{"compound": "trigonal Hf6N2O", "space_group": "P-31m, #162", "system": "pressure: 7.5 GPa", "method": "TM", "volume [A^3/atom]": 15}
{"compound": "tetragonal Ti2Ni", "space_group": "I4/mmm, #139", "system": "(001) plane strained biaxially by -1.2%", "method": "HISS", "calculated energy band gap [eV]": 0.0}